First-principles data

When orthorhombic zinc silicon nitride (100) (13.1 Å slab) is calculated with r²SCAN, the ionization potential (IP) is 5.65 eV.
We ran PBE+D3 on I replacing Se (next to 1 Bi and 2 Sb) in a sheet of BiSbSe₂Te (sublattice concentration 1/8) (remark: doubtful) and found that its total magnetization of the cell is 0.000 μ_B and its max. atomic spin moment m_s is 0.000 μ_B.
We ran r²SCAN on Ti₂IrNiSi₂ (100) (space group Pmn2₁, orthorhombic) (3.7 Å slab) and found that its electronic density of states near the Fermi level (within about 0.2 eV) is 0.910 states/eV per atom.
When a neutral Co vacancy (site 1 of 3) in Li4Co3OF8 (space group Cm) (48-atom cell) is calculated with GGA-PBEsol, the calculated occupied-unoccupied gap is 0.000 eV.
We ran PBE+D3 on SnGeSi6C8 (space group Cm) and found that its hole effective mass (harmonic mean over directions) is 0.561 m0.
When Cl replacing O (next to 1 Ga) in ZnTlGaO₄ (space group R3m, rhombohedral) (sublattice concentration 1/16) is calculated with GGA-PBE, the substitutional energy is 2.31 eV.
When Ti2MnFe (space group P4/mmm) (under +1.5% of biaxial strain in the (001) plane) is calculated with GGA-PBE, the unit-cell parameter a is 3.012 Å and the unit-cell edge length c is 5.898 Å.
When Ga3AlO6 (space group Cm) is calculated with GGA-PBEsol, the formation energy from the elements is -2.22 eV per atom.
When zinc blende cadmium selenide (110) (space group F-43m, cubic) (8.8 Å slab) is calculated with HSEsol, the ionization potential (IP) is 6.38 eV. Experimentally, CdSe (wurtzite, P63mc) has an ionisation energy of 6.62 eV ((110) face, photothreshold).
We ran GGA-PBE on Mg₃ZnO₄ (11-20) (space group R-3m, rhombohedral) (4.5 Å slab) (remark: doubtful: it includes the strain energy of another functional's geometry) and found that its surface energy per unit area is 2.20 J/m^2.
We ran r²SCAN on a neutral Si vacancy defect (site 1 of 2) in GeSi₂N₄ (space group Cc, monoclinic) (28-atom supercell) and found that its calculated maximum bandgap in the neighbourhood of the Fermi energy is 2.147 eV and its calculated occupied-unoccupied gap is 0.523 eV.
When a sheet of InGaS2 (space group P3m1) (4 layers) is calculated with PBE+D3(BJ), the energy of cleavage is 0.31 J/m^2.